We ran LDA on rhombohedral Ni3In2S2 in R-3m and found that its volume is 15.1 Å³ per atom.
We ran SevenNet-l3i5 (machine-learned potential) on tetragonal TaSbO5 in I4mm (remark: without LO-TO splitting) and found that its highest zone-center phonon frequency is 982 cm⁻¹.